When a 2D form of γ-GaSe (1L) is calculated with SevenNet-l3i5+D3(BJ) (machine-learned potential), the cleavage energy is 0.3 J/m^2.

When Al5InN6 (C2/m) is calculated with LDA, the calculated bandgap is 3.2 eV.